DFT results

With PBEsol+DMFT, we obtain for Al6NbTa (P4/mmm) (superlattice with 1/1 periodicity) (remark: doubtful: the result may have an error that comes from the set-up or the analysis) a mass enhancement of the quasiparticles of 1.041.